crystal, symmetry, case, theory, remark, "Tr(κph)/3 at T = 300 K from the phonon Boltzmann equation at the r2SCAN+U level, with one atomic species assigned a different mass [W/(m·K)]", largest principal value of the r2SCAN+U BTE lattice thermal conductivity tensor at 300 K after mass substitution on one element [W/(m·K)], "lattice thermal conductivity along the least conductive direction at 300 K (BTE, r2SCAN+U, atomic mass of one element modified) [W/(m·K)]", "ratio of κph in the most conductive direction to that in the least conductive at 300 K with one element assigned a different mass (BTE, r2SCAN with Hubbard U)", "mean lattice thermal conductivity κl at 300 K with all elements monoisotopic and one assigned a different mass (Boltzmann transport, r2SCAN with a Hubbard U) [W/(m·K)]", κ_lat(300 K) along the a axis from the BTE with r2SCAN+U force constants and mass substitution on one element [W/(m·K)]
GdCuO2, R-3m, "temperature: 300, mass of: Gd, mass: 55.9", "Boltzmann equation in r2SCAN+U, with Gd's mass set to 55.9", without scattering by spins, 19.18, 22.72, 17.41, 1.30, 19.70, 17.41
ScWO4, Cmmm, "temperature: 300, mass of: W, mass: 98.0", "Boltzmann equation in r2SCAN+U, with W's mass set to 98", without scattering by spins, 22.06, 31.82, 15.23, 2.09, 22.13, 19.14